Calculated properties

CaSrGe (Pnma)
functional: r²SCAN
E_f: -0.7 eV/atom

Y3Se2 (R-3m)
functional: r2SCAN+rVV10
remark: metallic, and in good metals electrons carry most of the heat
bulk/shear modulus ratio: 1.83
speed of sound (longitudinal): 4.71 km s⁻¹
shear-wave speed cs: 2.65 km s⁻¹
Debye-averaged speed of sound: 2.95 km s⁻¹
Debye temperature θD: 295 K
glass limit of κ_lat: 0.63 W m-1 K-1

PuRb2S3 (C2/m)
functional: r2SCAN+rVV10
sulfur 3p band centre (filled states only, valence band top at zero): -1.57 eV

Ga4Mn2Hf (I4/mmm)
functional: r²SCAN
ρλ figure of merit along the worst transport axis: 22.9 ×10⁻¹⁶ Ω m²

AgNi3Sb8 (R-3)
functional: r²SCAN
imaginary part of the interband dielectric function at 0.5 eV: 73
imaginary part of the interband dielectric function at 0.75 eV: 55
imaginary part of the interband dielectric function at 1 eV: 50
imaginary part of the interband dielectric function at 1.25 eV: 50
imaginary part of the interband dielectric function at 1.5 eV: 42
imaginary part of the interband dielectric function at 2 eV: 38

Bi2CrZr4 (I4/mcm)
functional: r²SCAN
Fermi-level DOS including spin-orbit effects: 0.17 per eV per atom

La3Zn4Al2 (C2/m)
functional: r²SCAN
La 5d partial density of states at the Fermi level per eV per La atom: 1.04
La 4f partial density of states at the Fermi level per eV per La atom: 0.078
Zn 3d partial density of states at the Fermi level per eV per Zn atom: 0.013
Al 3p partial density of states at the Fermi level per eV per Al atom: 0.36

Ag5YRa2S6 (C2/m)
functional: r²SCAN
average QTAIM charge of Ag: 0.33 e
average QTAIM charge of Ra: 1.52 e
average QTAIM charge of Y: 2.04 e
average QTAIM charge of S: -1.13 e